Computed values

| Formula | Symmetry | Method | Smallest vertical gap relative to the band gap Eg, both from DD-r2SCANH [eV] |
|---|---|---|---|
| germanium monoxide | P212121, No. 19 | DD-r2SCANH with spin-orbit coupling | 0.04 |